When a Pb dopant on an Al site in SLAO (SrLaAlO4) (I4mm) (1/5 substitution) is calculated with r2SCAN, the energy of substitution is 9.2 eV.

When an As dopant on a Si site in Cr3Si-type trimolybdenum silicide (1/8 substitution) is calculated with PET-OMat-S (machine-learned potential), the energy of substitution is 1.0 eV.

When a Cd dopant on an In site (next to 1 In and 3 Se) in In2TeSe (P63mc) (1/16 substitution) is calculated with PET-OMat-S+D3(BJ) (machine-learned potential), the energy of substitution is 0.4 eV.

When Ge substituting for Sb in AlSb (F-43m) (1 in 16) is calculated with MACE-MPA-0+D3(BJ) (machine-learned potential), the energy of substitution is 0.7 eV.

We ran PBE+D3(BJ) on a Br dopant on a Se site in Mo2S2SeTe (P3m1) (1/4 substitution) and found that its energy of substitution is 1.1 eV.

When a Zn dopant on a Li site (9-fold site) in Na3As-type lithium phosphide (+2% (0001) epitaxial strain, dopant fraction 1/54) is calculated with PBE+D3(BJ) (remark: doubtful: it includes the strain energy of another functional's geometry), the energy of substitution is 1.1 eV.

We ran PBE+rVV10L on an Al dopant on a Si site (site 2 of 4) in Ir2PtNiSi4 (Pm) (1/16 substitution) (remark: doubtful: it includes the strain energy of another functional's geometry) and found that its energy of substitution is 0.0 eV.

When I substituting for Se (site 2 of 2) in Pd2Te2SeS (P3m1) (1 in 6) is calculated with LDA (remark: doubtful: it includes the strain energy of another functional's geometry), the energy of substitution is -0.1 eV.

When an In dopant on a Fe site in CdI2-type ferrous iodide (1/8 substitution) is calculated with rev-vdW-DF2, the energy of substitution is -0.9 eV.

When a Nb dopant on a Ta site in TaWS4 (P-6m2) (1/4 substitution) is calculated with PBE (remark: doubtful: it includes the strain energy of another functional's geometry), the energy of substitution is 0.1 eV.

We ran PBE on Ga substituting for In in Sc3InN4 (Pmmm) (1 in 4) (remark: doubtful: it includes the strain energy of another functional's geometry) and found that its energy of substitution is -0.6 eV.

We ran r2SCAN on a Hf dopant on a Ti site in titanium monosilicide (TiSi) (Cmmm) (1/16 substitution) (remark: doubtful: it includes the strain energy of another functional's geometry) and found that its energy of substitution is 0.4 eV.